DFT results

formula; symmetry; system; theory; remark; result
A-type lanthanum oxide; -; -1.5% uniaxial strain parallel to [11-20]; GGA-PBEsol; -; "ΔE vs. the undeformed cell 1.049 meV atom⁻¹; axial stress under uniaxial loading (tensile positive) -1.434 GPa"
ordered MgSn₀.₅Si₀.₅As₂; I-4, no. 82; -; PBEsol+D3(BJ); -; theoretical energy gap 1.17 eV
BeS; P-3m1; -; PBEsol on HSE06 bands + spin-orbit coupling; -; "300 K hole mobility μp, avg. over crystal directions 43.32 cm2/V·s; μh in the basal plane at 300 K 14.24 cm2/V·s; μh along c at 300 K 101.5 cm2/V·s"
Mn₂Ca₃O₅; Immm, no. 71; -; HSE06 hybrid DFT; -; "average DOS within approximately ±0.4 eV of the Fermi level 0.093 states/eV per atom; spin polarization P close to the Fermi level 16.01 %; largest atomic spin magnetic moment 3.225 μ_B"
CrAuO₂; P6₃/mmc, no. 194; -; HSE06 hybrid DFT; "not the ground state; without LO-TO splitting"; highest Γ-point phonon frequency 708 cm^-1
SnAl₂GaCo₄; Pmmm, no. 47; -; r2SCAN meta-GGA; -; net magnetic moment μ 0.26 Bohr magnetons per atom
CuRu₂Nb; Fm-3m, no. 225; -; HSE06 hybrid DFT; -; volume per atom 14.0 Å^3/atom
Co₂ZrLaSi₂; P-3m1, no. 164; -2% biaxial strain parallel to (0001); HSE12s+SOC; -; "average DOS within approximately ±0.2 eV of the Fermi level 0.434 states/eV per atom; ΔE vs. the undeformed cell 10.28 meV atom⁻¹; direction-averaged in-plane stress σip (positive for tension) -4.611 GPa"
Mg2Al2S3Te2; P-3m1; -0.8% biaxial strain in the (0001) plane; MACE-MPA-0+D3(BJ) (machine-learned potential); -; "ΔE vs. the undeformed cell 1.098 meV atom⁻¹; direction-averaged in-plane stress σip (positive for tension) -0.947 GPa"
YZrZn4; F-43m; on the lattice of YZrAl4; GGA-PBEsol; -; average DOS within approximately ±0.2 eV of the Fermi level 1.255 states/eV per atom
CaK₂GeO₄; I-4, no. 82; -; BLYP+U; doubtful: it relaxed to a cell whose proportions differ from the given one's by over 8%; volume per atom 19.1 Å^3/atom
TiIrCuGa; F-43m; -; GGA-PBEsol; -; "average DOS within approximately ±0.2 eV of the Fermi level 0.827 states/eV per atom; ⟨vF⟩ 2.847 10⁵ m/s; G_VRH 33.86 GPa; VRH Young's modulus 96.09 GPa; C11 203.8 GPa; C12 194.1 GPa"